Simulation summary

Task: estimate the r2SCAN+rVV10 result for Sn₃O₂F₂ (C2/c).
Answer: calculated Eg 0.93 eV

Task: estimate the r²SCAN result for Zr₂Mg₂NaN (P3̄m1).
Answer: G-modulus 31 GPa and Young's modulus 78 GPa

Task: estimate the r²SCAN result for InNiFe (F4̄3m).
Answer: E_f 0.15 eV per atom

Task: estimate the r2SCAN+rVV10, against HSE06's band edges result for interstitial hydrogen in Ga₈In₂As₉P (P1).
Answer: donor level below the CBM 0.64 eV, acceptor charge transition level referenced to the VBM 0.69 eV, distance of the deepest charge transition level from the closer band edge 0.64 eV and defect formation energy of interstitial hydrogen in the +1 charge state for EF at the top of the valence band 1.42 eV

Task: estimate the the study of a defect (r2SCAN+rVV10, against HSE06's band edges) result for interstitial hydrogen in zinc-blende Ge₀.₅Si₀.₅.
Answer: E_form (mid-gap Fermi level, growth conditions favoring the defect) 2.05 eV

Task: estimate the r²SCAN result for La3SmNi4 (Pmm2).
Answer: E_f -0.28 eV per atom

Task: estimate the r²SCAN result for GaMo₃Si₅ (Fdd2).
Answer: crystallographic density Dx 6.72 g/cm³, energy relative to competing phases 69 meV per atom, atomization energy per atom 5.14 eV per atom and total density of states (TDOS) at EF 0.48 per eV per atom

Q: What does r²SCAN give for FeMnSi₂Te₂ (C2/m)?
A: The maximum magnetic moment on an individual atom is 4.24 μ_B, the net magnetization is 0.50 T, the spin polarization ratio at the Fermi energy (absolute value) is 50 % and the energy gain of the FM state over the most stable alternative spin configuration is 4 meV per magnetic atom.